Computed values

| crystal | functional | trap depth of the first electron [eV] | relaxation energy E_rel of the first electron [eV] | E_opt of the first trapped electron [eV] | E_bind [eV] |
|---|---|---|---|---|---|
| F at a three-coordinated site next to Sn in the polar phase of HfO2 (Δμ(O) = −2 eV) | VASP (PBEsol, Makov-Payne) | 1.33 | 1.13 | 2.46 | -0.137 |